Hf2S2SeTe (P3m1) by r2SCAN+rVV10 (remark: doubtful: the average over energy may be far from the value at the Fermi level itself, and can even change the other way) => DOS within ~0.4 eV of E_F 0.198 states/eV per atom
Li2AgIn (F-43m), (110)-oriented surface, 11.5 Å film by PBEsol => mean nearest-neighbour distance 2.738 Å, z_max − z_min of the slab's atomic positions 9.240 Å, minimum atomic pair distance r_min 2.685 Å
TiSiO4 (titanium orthosilicate) (F-43m) by r2SCAN+D3(BJ)-ATM => mean clamped-ion dielectric constant 2.460, directionally averaged long-wavelength refractive index 1.569, Δn (n_e − n_o) 0.000
β-gallium(II) sulfide (P63/mmc), two-dimensional structure, 3 layers by PBE+D4 => electron affinity χ 4.0 eV
Cu3Au-type VPt3, (111)-oriented surface, 6.7 Å film by PBEsol => total magnetic moment per atom 0.2 μB per atom
Li3Sb (lithium antimonide) (P63/mmc), (11-20)-oriented surface, 9.1 Å film by PBE => E_vac − E_VBM 3.8 eV [expt.: Li3Sb (α, Na3As type, P63/mmc): ionisation energy 3.9 eV (photoemissive threshold)]
ScAuSi (P-6m2), titanium on the scandium site (Ti_Sc) (site 1 of 2), 25% Ti by LDA => DOS within ~0.4 eV of E_F 0.360 states/eV per atom
Ni2Zn3Si (Fd-3m) by PBEsol (remark: doubtful) => DOS within ~0.4 eV of E_F 0.317 states/eV per atom
ScNiSi (Pnma), (010)-oriented surface, 6.0 Å film by PBE => mean nearest-neighbour distance 2.466 Å, z_max − z_min of the slab's atomic positions 4.173 Å, minimum atomic pair distance r_min 2.358 Å
TaSnS4 (P2/m) by PBE+D3(BJ) => DOS within ~0.2 eV of E_F 0.407 states/eV per atom, polycrystalline shear modulus in the Voigt-Reuss-Hill approximation 26.07 GPa, aggregate Young's modulus Y (VRH) 63.59 GPa
GeSb2S4 (R3m), lithium on the germanium site (Li_Ge), 1 in 4 by PET-OMat-S (machine-learned potential) (remark: doubtful: it includes the strain energy of another functional's geometry) => substitutional energy -1.5 eV
LiCa2Tl (Fm-3m), germanium on the thallium site (Ge_Tl), 1 in 8 by PBEsol => DOS within ~0.4 eV of E_F 0.505 states/eV per atom